a shorted capacitor of wurtzite AlN (0001) between W(110) electrodes, 8 cation planes thick, bcc W strained to fit the film, abrupt single-domain model, polarized from bottom to top, with one N vacancy in the layer of cation plane 4 from the bottom, one per 42 Å², neutral cell, planes counted from the interface that the polarization points away from by r2SCAN+rVV10 (remark: not checked against measurements) → band shift ΔE in cation layer 1 (defective minus pristine, Fermi levels aligned) -0.15 eV, band shift ΔE in cation layer 2 (defective minus pristine, Fermi levels aligned) -0.78 eV, band shift ΔE in cation layer 3 (defective minus pristine, Fermi levels aligned) -1.39 eV, band shift ΔE in cation layer 4 (defective minus pristine, Fermi levels aligned) -1.89 eV, band shift ΔE in cation layer 5 (defective minus pristine, Fermi levels aligned) -1.34 eV, band shift ΔE in cation layer 6 (defective minus pristine, Fermi levels aligned) -0.91 eV